SCAN gives InLu2N3 (Immm, #71) (remark: doubtful) a hole eff. mass (directional harmonic avg.) of 0.576 mₑ.